Calculations on ZnFr$_{3}$H$_{5}$ (I4/mcm, No. 140) with DFT (r2SCAN) yield an atomic volume of 24.5 Å^3/atom.